Calculated properties

[HSE06] Hf2 Mo1 Si2 Ta1 (space group No. 31) (remark: doubtful: it includes the strain energy of another functional's geometry): formation enthalpy = -0.83 eV per atom
[optPBE-vdW] C5 Ta1 W1 Zr3 (space group No. 8), neutral tantalum antisite on the zirconium site (Ta_Zr) (site 3 of 3), 30-atom cell, from the pure elements (remark: doubtful: it includes the strain energy of another functional's geometry): E_form = 0.45 eV